{"compound": "surface reaction CH3CH2OH* → CH2CH2OH* + H* over Mo(110) in the presence of 2.3 adsorbed acac groups per nm²", "system": "1.75 nm² cell, acac: acetylacetonate", "method": "RPBE//rev-vdW-DF2", "remark": "the layer has a lower arrangement that the search missed; the clean surface's cell may differ in width", "transition-state destabilisation relative to the clean surface, both energies referenced to the gas (positive = less stable) [eV]": 0.60}
{"compound": "CH3CH2I* → CH2CH2I* + H* on Ru(0001) precovered with 2.9 PF3/nm²", "system": "periodic surface cell of 1.02 square nanometres", "method": "RPBE//rev-vdW-DF2", "remark": "the clean surface's value is doubtful", "transition-state destabilisation relative to the clean surface, both energies referenced to the gas (positive = less stable) [eV]": 1.24}
{"compound": "(CH3)2NNH2* → N(CH3)2* + NH2* on CO-precovered Rh(111) (9.9 CO/nm²)", "system": "periodic surface cell of 1.01 square nanometres", "method": "RPBE//rev-vdW-DF2", "remark": "the surface itself rearranges; the layer rearranges into a higher form than its reference, and a lower one may exist; the saddle is mainly another motion than the bond's breaking", "transition-state destabilisation relative to the clean surface, both energies referenced to the gas (positive = less stable) [eV]": 2.24}
{"compound": "reaction Ir(MeCp)(cod)* → Ir(cyclo[CCH2CH2CHCHCH2CH2CH])(MeCp)* + H* on Ir(211) precovered with 7.7 O per nm²", "system": "1.82 nm² cell, cod: 1,5-cyclooctadiene", "method": "optB88-vdW//rev-vdW-DF2", "remark": "the same calculation in rev-vdW-DF2 missed its lab check on clean surfaces' barriers; it binds differently on the clean surface", "transition-state destabilisation relative to the clean surface, both energies referenced to the gas (positive = less stable) [eV]": 3.66}